Simulation summary

Task: estimate the r2SCAN result for tetragonal SrCuO$_2$.
Answer: C13 48.35 GPa, C33 180.5 GPa, C44 55.37 GPa, Poisson's ratio ν$_H$ in the Hill approximation 0.251, isotropic aggregate V$_P$ 6.222 km/s and shear sound speed (polycrystalline) 3.588 km/s